Relaxed structures from a DFT study of an ordered alloy with C on 1 of 8 Ga sites in GaAs (F-43m); neutral Ga7CAs8 cell of symmetry F-43m, in shear on (111) along [11-2]

They can include metastable forms, forms that only their symmetry keeps from distorting, and reference structures, such as a clean host or a free molecule. Many lattices were held, and may come from another functional.

The crystal with its guest (Ga7CAs8), relaxed in r2SCAN with the lattice free:
{"group": "F-43m", "cell": {"a": 11.144}, "sites": [["As", "16e", 0.1138, 0.1138, 0.3862], ["As", "16e", 0.1249, 0.1249, 0.8751], ["C", "4b", 0, 0, 0.5], ["Ga", "4a", 0, 0, 0], ["Ga", "24g", 0.0001, 0.25, 0.25]]}
